Computed values

- Co single atom + V_Se(top) in free-standing 1H-WSe₂ monolayer, at its adsorption site for approach from above: r2SCAN+rVV10 net atomic charge of Co from Bader analysis 0.07 e, Hirshfeld atomic spin moment, Co 1.60 Bohr magnetons, total spin moment of the cell 1 Bohr magnetons, shortest cobalt–tungsten distance 2.48 Å
- adsorbate-free CoSi₂(111) cut to expose an intact Si-Co-Si sandwich layer, surface Co atom (bonded to 7 Si, and to Zr of the adsorbate; 0.6 Å below the adsorbate-free surface's top heavy atom; one of 3 alike) beside reacted ZrCl4 (split into Cl3Zr (on Co and Si) and Cl (on Co and Si)), 0.91 nm⁻² coverage: r2SCAN on r2SCAN+rVV10 geometries (remark: other products may be lower) ground-state q_Bader(Co) -1.09 e, Bader charge of Co with the core hole (hole charge included) -0.80 e, spread of the Co 2p3/2 initial-state shifts across like atoms (highest minus lowest) 0.07 eV
- Nb4N3 (I4/mmm), Co migration by the interstitial mechanism: DFT (r2SCAN) Bader atomic charge of cobalt in the transition-state configuration -0.07 e, Co magnetic moment at the saddle point 0.0 Bohr magnetons, defect relaxation volume in the saddle-point configuration 18.2 Å^3, closest Co-N contact in the saddle-point configuration 1.82 Å, closest Co-Nb contact in the saddle-point configuration 2.06 Å
- added Co atom in a-Al₂O₃, charge +2 e, most stable site in each amorphous cell, cell-averaged: DFT (r2SCAN) (remark: a learned potential made the glass) net atomic charge of Co from Bader analysis 1.32 e, total spin moment of the cell 3 Bohr magnetons
- RuTi (Pm-3m), Co on Ru's site: DFT (r2SCAN) q_Bader(Co) -0.83 e, μ(Co) 1.51 Bohr magnetons, relaxation volume ΔV_rel -1.5 Å^3, closest Co-Ti contact 2.64 Å, closest Co-Ru contact 3.06 Å
- ZnO (P63mc), Co on Zn's site at the I1 stacking fault on (0001), charge 0: DFT (r2SCAN) QTAIM charge of Co in the site adjacent to the fault plane 1.28 e, distance between cobalt and its closest atom, for Co on the site nearest the fault plane 1.975 Å, Q_Bader(Co), far from the fault 1.28 e, shortest interatomic distance to Co at a site far from the fault 1.974 Å, ΔV_rel at a site remote from the fault plane 0.0 Å^3
- bare (0001)-oriented cobalt surface, surface Co atom (bonded to 9 Co, and to Cl of the adsorbate; 0.1 Å above the adsorbate-free surface's top heavy atom; one of 6 alike) beside reacted Cl2 (split into 2 × Cl (on Co)), 1.19 nm⁻² coverage: r2SCAN on r2SCAN+rVV10 geometries (remark: other products may be lower) ground-state q_Bader(Co) 0.12 e, Bader charge of Co with the core hole (hole charge included) 0.00 e, site-resolved Co spin moment in the electronic ground state 1.83 Bohr magnetons, local spin moment m_s(Co) with the core hole present 0.51 Bohr magnetons, spread of the Co 2p3/2 initial-state shifts across like atoms (highest minus lowest) 0.07 eV
- one Co atom on free-standing graphene with a single C vacancy, at 6% biaxial tension, where it lands: r2SCAN+rVV10 net atomic charge of Co from Bader analysis 0.72 e, Hirshfeld atomic spin moment, Co 0.31 Bohr magnetons, total spin moment of the cell 1 Bohr magnetons, shortest cobalt–carbon distance 1.81 Å